Computed values

[r2SCAN on r2SCAN+rVV10 geometries] Ta_Hf-doped HfS2 (P-3m1) at 2.08% site fraction, 3.1×10²⁰ Ta/cm³, layered crystal in bulk form, neutral dopant superlattice, r2SCAN+rVV10 cell parameters of the undoped host, SOC excluded (remark: not checked against measurements; its carriers are neither clearly free nor bound): calculated mean energy of the majority-spin impurity band in the gap (above the valence band edge) = 1.26 eV, calculated bottom of the majority-spin impurity band in the gap (above the valence band edge) = 1.18 eV, calculated top of the majority-spin impurity band in the gap (above the valence band edge) = 1.40 eV, filling of the majority-spin impurity band in the gap = 71 %, share on Ta of the majority-spin impurity band in the gap = 38 %, share on Ta's neighbors of the majority-spin impurity band in the gap = 12 %
[LAK on r2SCAN geometries] P-4m2 InAlP2 doped with 1.4×10²¹ cm⁻³ Ge (12.5% of the In sites), atomically ordered alloy, neutral dopants on a regular lattice, r2SCAN cell of the dopant-free crystal, SOC off (remark: not checked against measurements): calculated mean energy of the majority-spin impurity band in the gap (above the valence band edge) = 1.87 eV, calculated bottom of the majority-spin impurity band in the gap (above the valence band edge) = 1.51 eV, calculated top of the majority-spin impurity band in the gap (above the valence band edge) = 2.02 eV, filling of the majority-spin impurity band in the gap = 97 %, share on Ge of the majority-spin impurity band in the gap = 28 %, share on Ge's neighbors of the majority-spin impurity band in the gap = 44 %
[r2SCAN on r2SCAN+rVV10 geometries] 2H-MoTe2 (P63/mmc) with N on 2.08% of the Te sites (5.4×10²⁰ cm⁻³), bulk layered crystal, periodic array of neutral dopants, at the undoped r2SCAN+rVV10 lattice, no spin-orbit coupling (remark: not checked against measurements; its carriers are neither clearly free nor bound; the valence band edge is ill-defined): calculated mean energy of the majority-spin impurity band in the gap (above the valence band edge) = 0.12 eV, calculated bottom of the majority-spin impurity band in the gap (above the valence band edge) = 0.03 eV, calculated top of the majority-spin impurity band in the gap (above the valence band edge) = 0.21 eV, filling of the majority-spin impurity band in the gap = 83 %, share on N of the majority-spin impurity band in the gap = 7 %, share on N's neighbors of the majority-spin impurity band in the gap = 14 %